Computed values

protolysis transition state (RhF6 + HN(CH3)2 → Rh(N(CH3)2)F5 + HF, gas phase), on the doublet potential energy surface by ωB97X-D3(BJ) (remark: spin-contaminated) => Rh-F distance (breaking bond) 2.56 Å, Rh-F Mayer bond order (breaking bond) 0.21, H-N distance (breaking bond) 1.56 Å, H-N Mayer bond order (breaking bond) 0.12, Rh-N distance (forming bond) 2.64 Å, Rh-N Mayer bond order (forming bond) 0.25
protonolysis reaction Rh(OH)2F4(g) + H2O(g) → Rh(OH)3F3(g) + HF(g) by ωB97X-D3(BJ) => Rh-F distance (reacting bond in the first reactant) 1.87 Å, Rh-F Mayer bond order (reacting bond in the first reactant) 0.78, Hirshfeld charge on the Rh in the first reactant 0.86 e, H-O distance (reacting bond in the second reactant) 0.96 Å, H-O Mayer bond order (reacting bond in the second reactant) 1.00